Simulation summary

MACE-MPA-0+D3(BJ) (machine-learned potential) predicts that the (11-20) surface of CdZnO2 (R3m) (6.9 Å film) has a surface energy per unit area of 0.91 J m-2. DFT-PBE gives the (10-10) surface of PtCrSb2 (P-3m1) (10.7 Å film) (remark: doubtful: it includes the strain energy of another functional's geometry) a surface energy per unit area of 0.64 J m-2. DFT-PBEsol predicts that the (110) surface of Nb (Im-3m) (7.0 Å film) (remark: doubtful: it includes the strain energy of another functional's geometry) has a surface energy per unit area of 2.48 J m-2. Experimentally, Nb (Im-3m) has a mean surface energy of 2.1 J/m² (high temperature, near melting point). DFT (r2SCAN) predicts that a (010)-oriented surface of monoclinic TaNb₂N₃ (Cm) (t_film = 4.4 Å) (remark: doubtful: it includes the strain energy of another functional's geometry) has a surface energy per unit area of 3.31 J m-2. DFT-PBE gives a (112̄0)-oriented surface of ilmenite potassium metaantimonate (t_film = 5.4 Å) (remark: doubtful: it includes the strain energy of another functional's geometry) a surface energy per unit area of 0.57 J m-2. DFT (r2SCAN) predicts that a (110)-oriented surface of tetragonal Nb₂Cr₂CN (P4mm) (t_film = 4.3 Å) has a surface energy per unit area of 2.10 J m-2. rSCAN predicts that a (112̄0)-oriented surface of trigonal Al₂NP (P3m1) (t_film = 5.2 Å) (remark: doubtful: it includes the strain energy of another functional's geometry) has a surface energy per unit area of 0.79 J m-2. EAM (force field) gives a (101̄0)-oriented surface of hexagonal close-packed aluminum (t_film = 14.8 Å) a surface energy per unit area of 0.90 J m-2. Experimentally, Al (phase not stated) has a mean surface energy of 1.08 J/m² (at melting point). DFT-PBEsol predicts that a (110)-oriented surface of tetragonal Cd₂SSe (P4/mmm) (t_film = 11.1 Å) has a surface energy per unit area of 0.31 J m-2. DFT-PBE gives a (112̄0)-oriented surface of hexagonal CoCu (P6̄m2) (t_film = 4.9 Å) (remark: doubtful: it includes the strain energy of another functional's geometry) a surface energy per unit area of 2.49 J m-2. SevenNet-l3i5 (machine-learned potential) predicts that a (100)-oriented surface of ferroelectric orthorhombic zirconium dioxide (t_film = 8.0 Å) has a surface energy per unit area of 1.03 J m-2. As measured, ZrO2 (monoclinic, P21/c) has a mean surface energy of 3.4 J/m² (surface enthalpy, anhydrous surface, averaged over facets, calorimetry on nanoparticles). DFT (LDA) predicts that a (010)-oriented surface of gallium-I (t_film = 7.6 Å) has a surface energy per unit area of 1.06 J m-2. Measurements on Ga (Cmce) find a mean surface energy of 0.77 J/m² (293 K). WC predicts that a (010)-oriented surface of monoclinic niobium diantimonide (C2/m) (t_film = 5.4 Å) (remark: doubtful: it includes the strain energy of another functional's geometry) has a surface energy per unit area of 1.45 J m-2. vdW-DF-C09 predicts that a (100)-oriented surface of tetragonal ZrCuSn₂ (P4/nmm) (t_film = 4.1 Å) (remark: doubtful: it includes the strain energy of another functional's geometry) has a surface energy per unit area of 1.31 J m-2. optB88-vdW predicts that a (010)-oriented surface of orthorhombic Ni₂GeSi (Pmn2₁) (t_film = 10.7 Å) has a surface energy per unit area of 1.84 J m-2. DFT-PBE gives a (110)-oriented surface of cubic Na₂CdSi (F4̄3m) (t_film = 9.9 Å) a surface energy per unit area of 0.34 J m-2.